Simulation summary

HfTaZn₂ [P4/mmm, #123]; HSE06; density of states within about 0.2 eV of the Fermi level: 0.458 states/eV per atom; mean Fermi velocity: 5.535 10⁵ m/s